Relaxed structures from a DFT study of the gas-phase protolysis Rh(hfac)(CO)2 + H2O2 → Rh(OOH)(CO)2 + Hhfac; Hhfac: hexafluoroacetylacetone (enol), hfac: hexafluoroacetylacetonate

They can include metastable forms and fragments. Learned potentials proposed many of the starting structures.

The products' complex (7 C, 6 F, 3 H, 6 O and 1 Rh atoms, singlet), relaxed in ωB97X-D3(BJ):
23
pbc="F F F"
Rh 2.579 1.036 -0.652
C 2.1 2.643 0.135
O 1.794 3.621 0.63
C 2.695 1.89 -2.317
O 2.762 2.391 -3.337
O 0.36 -1.658 -0.624
C -0.81 -1.314 -0.675
C -1.521 -0.543 0.315
H -2.577 -0.332 0.152
C -0.947 -0.1 1.47
O 0.281 -0.201 1.9
C -1.794 0.659 2.503
F -1.318 1.905 2.655
F -1.744 0.041 3.69
F -3.08 0.749 2.134
C -1.65 -1.744 -1.912
F -2.696 -2.496 -1.527
F -0.921 -2.441 -2.779
F -2.133 -0.654 -2.538
O 2.588 -0.388 0.736
H 0.982 -0.518 1.254
O 2.94 -1.038 -0.491
H 2.109 -1.509 -0.724

The products' complex (7 C, 6 F, 3 H, 6 O and 1 Rh atoms, singlet), relaxed in ωB97X-D3(BJ):
23
pbc="F F F"
Rh 0.655 1.854 -1.44
C 0.357 1.364 -3.226
O 0.192 1.05 -4.307
C -1.15 2.215 -1.245
O -2.261 2.416 -1.102
O 1.847 -0.734 0.214
C 0.776 -1.281 0.006
C -0.452 -1.08 0.741
H -1.29 -1.748 0.545
C -0.594 -0.132 1.71
O 0.226 0.818 2.075
C -1.884 -0.067 2.54
F -1.6 -0.119 3.847
F -2.719 -1.076 2.253
F -2.527 1.085 2.293
C 0.691 -2.318 -1.151
F 0.272 -3.51 -0.692
F 1.869 -2.481 -1.748
F -0.197 -1.894 -2.072
O 1.579 2.152 0.299
H 0.927 1.059 1.397
O 2.59 1.684 -0.6
H 2.693 0.741 -0.338
